First-principles data

| compound | symmetry | system | lab value | method | result |
|---|---|---|---|---|---|
| Mg3CdS4 | I-42m, #121 | - | - | r2SCANh | calculated minimum direct band gap 3.918 eV |
| ULi4O5 | I4/m, #87 | +1.5% biaxial strain parallel to (001) | - | N12 | calculated minimum direct band gap 2.033 eV |
| Zn3Cd4MgS8 | P3m1, #156 | - | - | DFT-HSE06 | calculated minimum direct band gap 2.391 eV |
| ZnGeO3 | P21/m | - | - | r2SCAN+D3(BJ) | calculated minimum direct band gap 2.147 eV |
| CH5NO2 | Pc, #7 | - | - | vdW-DF2 | calculated minimum direct band gap 4.582 eV |
| C4Cl4S3 | P-1, #2 | at 4.5 gigapascals | - | HSE06+D3(BJ) | calculated minimum direct band gap 2.805 eV; reciprocal of the direction-averaged inverse hole effective mass 3.661 m₀ |
| XeC2O4F2 | C2/m, #12 | -4.5% biaxial strain parallel to (100) | - | HSE12 | calculated minimum direct band gap 5.330 eV |
| Ag2LiPCl6 | R3, #146 | -3% biaxial strain parallel to (0001) | - | HSE06+D3 | calculated minimum direct band gap 4.391 eV; energy relative to the unstrained structure 3.333 meV atom⁻¹; mean biaxial stress (tension positive) -0.515 GPa |
| carbon dioxide phase I | - | at 2 gigapascals | - | PBEsol+D3(BJ) | calculated minimum direct band gap 6.926 eV |
| tungsten(IV) sulfide | P-6m2, #187 | at 2 gigapascals | WS2 (phase not stated) at ambient pressure: smallest direct gap 1.93 eV (single crystal, 5 K, exciton transition at K point, optical absorption) | DSH | calculated minimum direct band gap 2.453 eV |
| TiZrSe2H2Br2 | R3m, #160 | -1.5% biaxial strain parallel to (0001) | - | TASK | calculated minimum direct band gap 1.740 eV |
| LaLuAl2O6 | P-3m1 | at 20 GPa | - | DFT-HSE06 | calculated minimum direct band gap 5.924 eV |